Calculated properties

crystal  case  theory  remark  energy above the average of the two neighbouring charge states (positive values indicate a form that is never stable) [eV]
low-density amorphous InGaZnO4 (5.53 g/cm³)  O vacancy (charge +1; the missing O was bonded to 2 In and 1 Zn; nearest metals In at 2.1 Å, In at 2.1 Å, Zn at 2.7 Å, Zn at 3.6 Å and Zn at 3.7 Å)  HSE06 hybrid DFT  not checked against measurements; a learned potential made the glass; it may ionize in a larger cell  0.28